[LDA on PBEsol geometries] tetragonal titanium trialuminide (Al₃Ti) (I4/mmm), chemical (antisite) disorder, D022 structure, long-range order parameter 0.89, where 1 is ordered and 0 random, begun with parallel moments (remark: relaxed without spin): site-averaged absolute magnetic moment = 0.00 Bohr magnetons, highest absolute value of the atom-resolved magnetic moments mi = 0.00 Bohr magnetons